| Compound | Symmetry | Method | ΔE (vs. Pca21 phase) [meV per atom] |
|---|---|---|---|
| HfO2 | P4_2/nmc, No. 137 | revPBE | 30.40 |